Simulation summary

Si(111) surface covered with adsorbed fluorine, reaction H2(g) + F* → H* + HF(g) (exchange with a surface group; the two bonds swap partners) at a surface Si atom, surface cell area 1.15 nm² by HSE06-D3(BJ)//r2SCAN+rVV10 with a CCSD(T) cluster correction (remark: not checked against measurements) → adsorption energy before reaction (negative if bound) -0.04 eV, reaction energy (from the separated reactants to the separated products) 0.82 eV, reaction energy (from the separated reactants to the adsorbed products, before desorption) 0.66 eV, desorption energy of the gaseous product 0.16 eV